α-Al2O3 (R-3c), Cl on O's site next to interstitial O, charge 0, spin 1/2, about C1 symmetry, nucleus: O with 4 Al at 1.82 to 2.02 Å, 3.95 Å from the atom with the most spin by r2SCAN on HSE06 geometries (remark: this charge is never the stable one) -> ¹⁷O C_Q 2.13 MHz, site spin magnetisation (Voronoi-cell integration) 0.039 electrons
monoclinic HfO₂ (P2₁/c), S atom occupying an O lattice site paired with a S atom occupying an O lattice site, charge -1, spin 1/2, on the O site with 3 Hf at a mean 2.08 Å and the O site with 3 Hf at a mean 2.08 Å, about C1 symmetry, nucleus: O with 3 Hf at 2.00 to 2.13 Å, 3.28 Å from the atom with the most spin by r2SCAN on HSE06 geometries -> ¹⁷O C_Q 0.85 MHz, site spin magnetisation (Voronoi-cell integration) 0.067 electrons